Simulation summary

| Formula | Space group | Case | Functional | Remark | Result |
|---|---|---|---|---|---|
| ZnO(0001) (wurtzite, hydroxylated, bridging OH 5.6/nm²) | - | band of the O-H stretch of weakly hydrogen-bonded OH bonded to three Zn (one mode per cell) at the reacting site after the step O-H* + MoO2Cl2 → O-MoO2Cl* + HCl, 1.1 nm² per periodic cell | r2SCAN+rVV10 | the slab has an unscreened polarization field; the product may have lower forms | bond length averaged over the stretching bonds 0.963 Å; Cartesian IFC between the bonded atoms in the bond direction 49.5 eV/Å²; hydrogen-bonding distance r(H···Cl) 2.70 Å |
| the reactant complex of the gas-phase protolysis HfCl4 + CH3CH2OH → Hf(CH3CH2O)Cl3 + HCl | - | singlet | PBE0-D3(BJ)//ωB97X-D3(BJ) | not checked against measurements | enthalpy relative to the separated reactants at 298 K -80.4 kJ mol⁻¹ |
| (101)-oriented alpha-cristobalite SiO₂ with 4.9 Q3 Si-OH surface sites per nm² | - | gain peak (mostly the antisymmetric deformation of CH3 bonded to C) in the infrared difference spectrum (after less before, reacting groups only, field normal to the surface, 20 cm-1 line width) of the step O-H* + SiMe3(NEt2) → O-SiMe2(NEt2)* + CH4, 1.6 nm² per periodic cell | r2SCAN+rVV10 | such values missed their lab check in r2SCAN+rVV10; the product may have lower forms | harmonic frequency 1474 cm⁻¹ |
| post-reactive complex for ZrCl₄ + GeH₄ → ZrHCl₃ + GeH₃Cl (ligand exchange, gas phase) | - | spin singlet | PBE0-D3(BJ)//ωB97X-D3(BJ) | not checked against measurements | enthalpy relative to the separated reactants at 298 K 102.0 kJ mol⁻¹ |
| V_O near the interfaces of a HfO₂/SiO₂ bilayer on Si(001) | - | 4.6 Å inside the amorphous HfO₂ layer from interface 3 (second SiO₂/HfO₂ boundary), 3 Hf neighbours bonded | HISS | one site in one model; shallow levels aren't counted; includes a wider rearrangement of the stack; a lower structure may be missing | preferred charge state for a Fermi level at the Si valence-band edge 2 e; stable defect charge at the n-type limit of the Si gap (EF = E_CBM) 0.00 e |
| the reaction AlH2Br* → AlH2* + Br* on Al-terminated D023-ZrAl3(110) | - | - | RPBE//rev-vdW-DF2 | this method puts whole depositions too far uphill | reaction energy for separately adsorbed reactants and products 0.13 eV |
| a-Al₂O₃ on a-In₃GaZn₂O₈ | - | Al atom (bonded to 3 O at 1.71 to 1.78 Å and 1 N at 1.89 Å; bonded to the added N; 0.5 Å into the amorphous Al2O3 from the interface) at an O vacancy with added N (charge +1; 0.1 Å into the amorphous In3GaZn2O8 from the interface) in a stack | PBEsol ΔSCF on HSE06 geometries | atoms' shifts narrowly missed their lab check; one small model of the interface; the frozen core made Al's shifts 12% off in test molecules | Al 2p chemical shift relative to the same atom in the absence of the defect 0.53 eV; initial-state term of ΔEB(Al 2p) relative to the same atom in the defect-free model 0.63 eV; final-state relaxation contribution to the Al 2p BE shift vs. the same atom with no defect -0.10 eV |
| Rh(acac)3(ads) → Rh(CH₃C(O)CHC(CH₂)O)(acac)2(ads) + H(ads) on NH-precovered Rh(211) (5.6 NH/nm²) | - | 1.78 nm² cell, acac: acetylacetonate | harmonic transition-state theory on r2SCAN+rVV10//rev-vdW-DF2 | the same calculation in rev-vdW-DF2 missed its lab check on clean surfaces' barriers; any barrier to entering the layer is left out; the slab's lower magnetic state isn't used; may be too fast, as any rise to the separated fragments isn't counted | log10(reaction probability per collision from the gas) at 300 °C, site blocking by the layer ignored 0.0 |
| hydroxylated anatase TiO₂(001) surface with a terminal OH density of 4.7 nm⁻² | - | reaction O-H* + O-TiI3* → (O)2TiI2* + HI (later ligand exchange; following O-H* + TiI4 → O-TiI3* + HI; the grafted Ti is bonded to one O and one OH of the surface), in-plane supercell area 1.28 nm² | transition-state theory on HSE06-D3(BJ)//r2SCAN+rVV10 | r2SCAN+rVV10 missed its lab check on barriers | log10 of the rate constant in s⁻¹ at 100 °C 8.0; log10 of the rate constant in s⁻¹ at 200 °C 8.8; log10 of the rate constant in s⁻¹ at 300 °C 9.4; log10 of the rate constant in s⁻¹ at 400 °C 9.8 |
| amorphous-phase La₂Si₂O₇ | - | reaction La-O + NH3 → La-NH2 + H-O of one molecule with one La-O bond, single reaction site chosen for low ETS and low E_product, 2.16 Å bond, first shell of attacked La: 6 O, of leaving O: 3 La, θ at O = 127° and 138° relative to the bond | PBE0-D3(BJ) on r2SCAN+rVV10 geometries | the same calculation in r2SCAN+rVV10 missed its lab check on reaction energies; a learned potential made the glass; other bonds change too; the search is unsure in glasses with a metal; the attacked bond doesn't fully break | reaction energy ΔE referenced to the isolated molecule and the bare glass, negative if favorable -0.36 eV |
| Ga-doped Σ3 (111)[11̄0] symmetric tilt grain boundary in bcc Mo | - | one solute per 0.69 nm² of boundary area | DFT-r2SCAN | not checked against measurements | segregation energy to the free surface, referenced to a substitutional solute in bulk Mo, most favourable site on either fracture surface (negative favours segregation) -1.38 eV |
| Sn–O bond cleavage in Sn(OH)₃-OSn(OH)₃ (a cluster model of SnO₂) by H₃PO₄ in aqueous solution | - | microsolvated by 6 extra waters, 1 mol/L etchant, metal binds the entering ligand first | LC-ωPBE-D3(BJ)/SMD//B3LYP-D4 | this method missed its lab check; includes the metal's uptake of water; the metal may hold too few waters; forms with a further bridge, which can be much lower, were left out | complexation free energy at 25 °C (reactant complex minus separated reactants) -124.7 kJ mol⁻¹; relative Gibbs energy of TS1 (Sn-O formation, 25 °C, separated reactants taken as zero) -74.1 kJ mol⁻¹; Gibbs free energy change from the separated reactants to the bond-intact intermediate bearing a new non-water ligand on the metal center at 25 °C -130.0 kJ mol⁻¹; free energy of the second transition state with respect to the isolated reactants, Sn–O bond making and Sn–O bond breaking, 25 °C -59.8 kJ mol⁻¹; Gibbs free energy of the product complex relative to the separated reactants at 25 °C -107.1 kJ mol⁻¹ |
| Si diffusion along the Σ13 (510)[001] symmetric tilt grain boundary in fcc Al | - | - | DFT-PBEsol | the same calculation in r2SCAN missed its lab check | energy of substitutional Si above the most favourable Si configuration there 0.00 eV; energy of the Si_Al–V_Al pair relative to the most stable Si state there 0.25 eV; E(Si interstitial or interstitialcy) − E(most stable Si state there) 0.16 eV |
| MgO | Fm-3m | Os on Mg's site, net spin 0 μB at charge 0 and 1 μB at charge -1 | DFT-r2SCAN | this method missed its lab check | (0/−) defect level above the top of the valence band 5.65 eV; (0/−) defect level below the bottom of the conduction band 0.04 eV |
| reaction dmap* → CH3N(CH3)CH2C(CH3)O* + H* on Al-terminated Ni2Al3(10-11) | - | dmap: 1-dimethylamino-2-propoxide | optB88-vdW//rev-vdW-DF2 | not checked against measurements | reaction energy for separately adsorbed reactants and products -0.12 eV |
| the reactant complex of the gas-phase protolysis WBr4F + HF → WBr3F2 + HBr | - | doublet | ωB97M-V//ωB97X-D3(BJ) | not checked against measurements; strong spin-orbit coupling is left out | enthalpy relative to the separated reactants at 298 K -26.6 kJ mol⁻¹ |
| amorphous InGaZnO₄ with one added Ag atom | - | mean of per-cell minimum-energy sites | HSE06 on r2SCAN geometries | not checked against measurements; a learned potential made the glass | (2+/+) defect level above the top of the valence band 0.96 eV |
| AlN(101̄0) with NH₂ on every surface Al and H on every surface N, one per atom | - | reaction N-H* + N-Ta(NH2)4* → (N)2Ta(NH2)3* + NH3 (condensation; following N-H* + TaCl5 → N-TaCl4* + HCl and then N-TaCl4* + NH3 → N-TaCl3(NH2)* + HCl and then N-TaCl3(NH2)* + NH3 → N-TaCl2(NH2)2* + HCl and then N-TaCl2(NH2)2* + NH3 → N-TaCl(NH2)3* + HCl and then N-TaCl(NH2)3* + NH3 → N-Ta(NH2)4* + HCl; the grafted Ta is bonded to one N of the surface), in-plane supercell area 0.93 nm² | r2SCAN+rVV10 | not checked against measurements; a surface group had already gained or lost an atom, unlike in the equation; the path ends above the lowest product, and the step's own rise may be far lower; the starting fragment isn't quite the equation's | maximum uphill energy along the full pathway through desorption, from any state to any later one 1.20 eV |
| baddeleyite (ZrO₂) | - | pair made of C replacing O and N replacing O (C_O–N_O), charge 0, spin 1/2, on the O site with 4 Zr at a mean 2.21 Å and the O site with 3 Zr at a mean 2.09 Å, about C1 symmetry, nucleus: Zr with 5 O at 2.05 to 2.20 Å, 1 N at 2.11 Å and 1 C at 2.17 Å, 2.11 Å from the atom with the most spin | DD-PBE0 on HSE06 geometries | this charge is never the stable one; the isotropic part lacks core polarization | ⁹¹Zr dipolar hyperfine term T (A∥ = a_iso + 2T) 0.72 MHz |
| amorphous Ga-Zn mixed oxide with a molar Ga-to-Zn ratio of 1:1 | - | Ga atom (bonded to 4 O; 3.42 Å from the defect) at an O vacancy holding one H (charge +1; as H on metal; the missing O was bonded to 1 Ga and 3 Zn; nearest metals Zn at 1.7 Å, Zn at 2.0 Å, Ga at 2.1 Å, Zn at 2.9 Å and Ga at 3.4 Å) | DFT-r2SCAN | such values missed their lab check; a learned potential made the glass | NQCC C_Q for Ga-71 13.2 MHz; quadrupole asymmetry parameter η 0.69 |
| wet-etch step in which HF₂⁻ breaks the Ge-Ge bond of Ge(OH)-Ge at a corner of a ten-atom germanium cluster terminated by H (cluster model of the (111) Ge face), in aqueous solution | - | associative pathway, 3 additional explicit waters, etchant concentration 1 mol/L | ωB97M-V/SMD//B3LYP-D4 | this method missed its lab check; ωB97M-V's barriers for Ge and SiGe are far above those from measured etch rates | Gibbs free energy barrier at 25 °C (largest rise from the reactants or any preceding minimum) 130.5 kJ mol⁻¹; log10(k_Eyring/s⁻¹) per bond at 25 °C with 1 mol/L etchant -10.1; log k2 (Eyring, per bond, k2 in M⁻¹ s⁻¹, 25 °C, infinite dilution) -10.1 |
| gas-phase reaction of Nb(N(CH₃)₂)5 with N₂H₄ to form Nb(N(CH₃)₂)4(NH₂NH) and HN(CH₃)₂ | - | - | r2SCAN-D4//ωB97X-D3(BJ) | the same calculation in ωB97M-V missed its lab check on activation energies | activation enthalpy at 298 K relative to the separated reactants on the singlet surface 21.4 kJ mol⁻¹ |
| Ge(100)-2×1 surface saturated with H–Ge–Ge–SH dimers, all oriented the same way within a row | - | surface S atom (bonded to H and Ge, and to In of the adsorbate; 0.2 Å below the adsorbate-free surface's top heavy atom) beside the adsorbed product of the step S-H* + InMe3 → S-InMe2* + CH4, adsorbate coverage of 0.78 per nm² | r2SCAN ΔSCF on r2SCAN+rVV10 geometries | its lab check passed, but had no case like this; the product may have lower forms | S 2p3/2 binding energy (referenced to the vacuum level of the adsorbate-free surface, calibrated to one measured line) 167.85 eV |
| the gas-phase dissociation SbCl2(NiPr2)⁺ → SbCl(NiPr2)⁺ + Cl | - | - | ωB97M-V//ωB97X-D3(BJ) | not checked against measurements; the ion is at best metastable | ΔE of dissociation at 0 K 2.41 eV |